DFT results

DFT-HSE06 run on VHf3NbC5, (010)-oriented slab, film thickness ~9 Å, plane indexed on the ordered lattice, Ta replacing the outermost Nb atoms finished: calculated band gap = 0.0 eV
DFT-HSE06 run on LaAuAl(100) slab (Imm2), 6.9 Å thick (remark: doubtful: it includes the strain energy of another functional's geometry) finished: surface energy = 1.2 J/m²
OFR2 run on LaPd4B (P6/mmm), neutral palladium monovacancy (6-fold site), 36-atom host supercell finished: density of states within about 0.4 eV of the Fermi level = 0.397 states/eV per atom
PBEsol+DMFT run on Ti2NiZn5(100) slab (I4/mmm), 3.8 Å thick finished: largest lasting moment of a d shell in the paramagnet = 0.857 μB, largest instantaneous moment of a d shell = 1.889 μB, mass enhancement of the quasiparticles = 1.606
DFT-PBEsol run on CsCaI3(10-10) slab (R-3c), 5.0 Å thick finished: ionization energy = 6.4 eV
DFT-PBEsol run on SnTe3 (P4/mmm), (110) surface, 15.7 Å film (remark: doubtful) finished: density of states within about 0.2 eV of the Fermi level = 0.366 states/eV per atom
BEEF-vdW run on Sc3Ni2Ga(110) slab (P4/mmm), 9.0 Å thick finished: work function = 3.7 eV
DFT-r2SCAN run on K2CuVS4 (Fddd) finished: formation energy = -1.2 eV per atom
HSEsol run on Hf2V3Fe(10-10) slab (P63/mmc), 13.3 Å thick (remark: doubtful: it includes the strain energy of another functional's geometry) finished: surface energy = 2.6 J/m²
DFT-r2SCAN run on BaAg4Zn (P-6m2) finished: lattice constant a = 5.924 Å, lattice constant c = 4.381 Å, density = 7.909 g/cm³, mean distance to the nearest neighbour = 2.875 Å, mean distance from Ba to its 18 nearest neighbours = 3.596 Å
DFT-PBEsol run on SrAgCrSe3 (P21/m), neutral strontium monovacancy, 24-atom cell, chemical potentials of the pure elements finished: formation energy = 4.5 eV
DFT-r2SCAN run on stannite Cu2CdSnSe4 (I-42m), vanadium incorporated on the copper sublattice, site fraction 1/8 finished: substitution energy = 0.3 eV
DFT-PBEsol run on scheelite-type LiBiF4 finished: formation energy = -2.6 eV per atom
DD-r2SCANH run on Cs2SeF2Cl4 (I4/mmm), Br substituting for Cl, 1 in 16 finished: calculated widest gap near the Fermi level = 5.076 eV, calculated gap between filled and empty levels = 5.076 eV
HISS run on La3Pd2Au3(110) slab (Cmcm), 7.7 Å thick finished: calculated band gap = 0.0 eV
DFT-PBEsol run on Ca3Mg4(101) slab (I4/mmm), 11.1 Å thick (remark: doubtful) finished: density of states within about 0.2 eV of the Fermi level = 0.761 states/eV per atom
rVV10 run on Y2I3 (C2/m), neutral iodine monovacancy (site 3 of 3), 30-atom host supercell finished: net spin moment of the cell = 1 μB, largest spin moment on one atom = 0.152 μB
DFT-PBEsol run on Sc4AuGa3(110) slab (P4/mmm), 4.7 Å thick finished: density of states within about 0.2 eV of the Fermi level = 1.223 states/eV per atom
DFT-r2SCAN run on MgLaNiAl(110) slab (Cmc21), 4.0 Å thick finished: mean distance to the nearest neighbour = 2.461 Å, distance between the film's outermost nuclei = 3.056 Å, shortest distance between two atoms = 2.348 Å
DFT-HSE06 run on HgZn5Te6 (R3), Sb substituting for Te (site 2 of 4), 1 in 12 finished: calculated gap between filled and empty levels = 0.000 eV
DFT-PBEsol run on PtGeSb (P21/c), (010) surface, 6.4 Å film finished: density of states within about 0.2 eV of the Fermi level = 0.207 states/eV per atom
MS0 run on Sb6S4Te5, atomically thin sheet (remark: doubtful) finished: electron affinity = 4.3 eV
HSE12 run on AgGaP2Se6 (P-31c) finished: calculated band gap = 1.8 eV; vs experimental value: AgGaP2Se6 (α, orthorhombic, Pbca): band gap = 2.6 eV
r2SCAN+D3(BJ) run on HfTaTe (P4/nmm) finished: lattice constant a = 3.590 Å, lattice constant c = 10.58 Å, density = 11.87 g/cm³, mean distance to the nearest neighbour = 2.905 Å, mean distance from Te to its 5 nearest neighbours = 2.925 Å